## ZnMgO2 (space group P3m1), +1.5% isotropic strain within the (0001) plane
PBEsol results
relative change in the (0001) interplanar spacing: -1.909 %

## TaW3S4Se4 (space group P3m1), +1.6% isotropic strain within the (0001) plane
PBE+D3(BJ) results
relative change in the (0001) interplanar spacing: -0.482 %

## CdPbTe2 (space group R-3m), -0.5% isotropic strain within the (0001) plane
PBE results
relative change in the (0001) interplanar spacing: 0.521 %

## W2Se3Te (space group P3m1), +2% biaxial strain in the (0001) plane
rev-vdW-DF2 results
relative change in the (0001) interplanar spacing: -0.909 %

## MoSeS (space group P-6m2), +1.5% isotropic strain within the (0001) plane
PBE+D3(BJ) results
relative change in the (0001) interplanar spacing: -0.543 %

## CoZnOTe (space group R3m), +1% biaxial strain in the (0001) plane
PBE results
relative change in the (0001) interplanar spacing: -1.005 %

## Pt5SSe5Te4 (space group P3m1), -2% isotropic strain within the (0001) plane
PBE+D3(BJ) results
relative change in the (0001) interplanar spacing: 3.027 %

## Ag4SrPSb (space group R3m), -1% isotropic strain within the (0001) plane
PBEsol results
relative change in the (0001) interplanar spacing: 0.840 %

## InZnScO4 (space group R3m), +1% isotropic strain within the (0001) plane
PBEsol results
relative change in the (0001) interplanar spacing: -0.873 %

## TiMo3Se4Te4 (space group P3m1), -1% biaxial strain in the (0001) plane
PBE+D3(BJ) results
relative change in the (0001) interplanar spacing: 0.464 %

## GaAlIn4Sb6 (space group P3m1), -0.8% isotropic strain within the (0001) plane
PBE results
relative change in the (0001) interplanar spacing: 0.444 %

## In3GaSe4 (space group P3m1), +0.5% biaxial strain in the (0001) plane
rev-vdW-DF2 results
relative change in the (0001) interplanar spacing: -0.334 %

## Na3As-type Na3Sb, +1.5% isotropic strain within the (0001) plane
PBEsol results
relative change in the (0001) interplanar spacing: -0.264 %

## AlInSb2 (space group P3m1), +1% isotropic strain within the (0001) plane
PBEsol results
relative change in the (0001) interplanar spacing: -0.505 %

## TiZr3N4 (space group R-3m), -3% isotropic strain within the (0001) plane
PBEsol results
relative change in the (0001) interplanar spacing: 2.515 %

## Cd2SeTe (space group P3m1), -1.6% biaxial strain in the (0001) plane
PBEsol results
relative change in the (0001) interplanar spacing: 1.357 %

## MoSeTe (space group P-6m2), -3% biaxial strain in the (0001) plane
r2SCAN+D3(BJ) results
relative change in the (0001) interplanar spacing: 1.421 %

## FeCa3N3 (space group P6_3/m), -0.5% isotropic strain within the (0001) plane
PBEsol results
relative change in the (0001) interplanar spacing: 0.261 %

## SnGe2 (space group P-6m2), +2% isotropic strain within the (0001) plane
PBE results
relative change in the (0001) interplanar spacing: -0.630 %

## GaInPAs (space group R3m), +0.75% isotropic strain within the (0001) plane
PBE results
relative change in the (0001) interplanar spacing: -0.360 %

## palladosilicide (Pd2Si), -2% isotropic strain within the (0001) plane
LDA results
relative change in the (0001) interplanar spacing: 3.406 %

## GaBP2 (space group P3m1), -0.8% isotropic strain within the (0001) plane
PBEsol results
relative change in the (0001) interplanar spacing: 0.212 %

## 2H-GaS, +1.5% isotropic strain within the (0001) plane
PBE+D3(BJ) results
relative change in the (0001) interplanar spacing: -0.774 %

## GaInCu2O4 (space group P-3m1), -2.4% isotropic strain within the (0001) plane
PBEsol results
relative change in the (0001) interplanar spacing: 1.289 %